First-principles data

PET-OMat-S (machine-learned potential) predicts that yttrium scandium indium nitride (Y$_3$Sc$_2$In$_2$N$_7$) (space group No. 139) has a formation energy per atom of -1.20 eV per atom.

HISS+SOC predicts that the Ta-Ir-Cu compound Ta$_4$IrCu$_3$ (space group No. 47) has a mean atomic volume of 15.1 Å³ per atom.

In the lab, BaMoO4 (scheelite, I41/a) shows an optical gap of 4.5 eV (powder, ball-milled 5 h at 500 rpm, crystallite size 24 nm, UV-Vis absorption). HSE06 gives barium molybdate (space group No. 141) a calculated band-gap energy of 5.54 eV.

WC gives the Rh-Co-Ni-Al compound Rh$_2$CoNiAl$_4$ (space group No. 123) a N(E) within ~0.2 eV of E$_F$ of 0.412 states/eV per atom.

PBEsol gives chromium nickel telluride (CrNi$_3$Te$_4$) (space group No. 160) (FM configuration) a mean atomic volume of 21.8 Å³ per atom.

SevenNet-0 (machine-learned potential) predicts that barium nickel bismuth oxide (BaNiBiO$_6$) (space group No. 149) (remark: without LO-TO splitting) has a highest Γ-point phonon frequency of 576 cm-1.

r2SCAN predicts that the Rh-Co compound RhCo (space group No. 221) has a net spin moment of 1.63 μ_B/atom.

r2SCAN gives ordered LiTaSe$_{1.5}$S$_{0.5}$ (space group No. 156) a hole eff. mass (directional harmonic avg.) of 0.632 m_e, a G$_{VRH}$ of 55.08 GPa, a Hill-averaged Young's modulus of 134.2 GPa, a second-order elastic constant C$_{11}$ of 182.5 GPa and a second-order elastic constant C$_{12}$ of 46.13 GPa.